compound, case, method, remark, result
amorphous In-Zn oxide (In:Zn = 5:1), "O atom (bonded to 3 In; to 4 In without the defect; 2.99 Å from the defect) at two interstitial H from a split H2 (charge 0; as one H on metal and a hydroxyl; the metals nearest to either H are In at 1.8 Å, Zn at 2.3 Å, In at 2.6 Å, In at 2.8 Å and In at 3.2 Å)", LAK on r2SCAN geometries, such values missed their lab check; a learned potential made the glass, ¹⁷O quadrupole coupling constant (C_Q) 1.78 MHz
"bare θ-TaN(0001), Ta termination", "ordered monolayer of the phosphonic acid C12H27O3P (R-PO(OH)2 → RPO3H* + ½ H2, R = dodecyl)", rev-vdW-DF2, "not checked against measurements; the uncoated surface has a lower, rebuilt form; a small difference, which magnifies errors; at one density or more, a head's P has sunk onto the metal, so it's no plain phosphonate; at one density or more, a packing with broken molecules is lower, so the layer may not last; at one density or more, a proton has passed between the heads, so the equation gives their average form; at one density or more, a packing that reacted further is lower, so the layer may not last", "ΔE per added molecule (3.36 → 3.84 molecules/nm², ΔE < 0 favorable) -7.3 eV"
"atomic N adsorbed on GaN(0001), with three Cl for every four top Ga atoms", θ = 0.95 nm⁻², r2SCAN+rVV10, "not checked against measurements; the slab has an unscreened polarization field; at best metastable, as a reacted form is lower in r2SCAN+rVV10; a bond of the surface opens", adsorption energy (negative if bound) -1.71 eV; adsorption energy relative to ½ N₂ 3.08 eV
bare Rh(111), "ordered monolayer of the amine C8H19N (R-NH2 → RNH2*, R = octyl), 4.6 molecules per nm², 2 per cell", BEEF-vdW on rev-vdW-DF2 geometries, not checked against measurements, "ΔE_rxn per molecule (vs uncoated surface + gas, negative if favourable) -1.05 eV; work function of the bare surface 5.36 eV"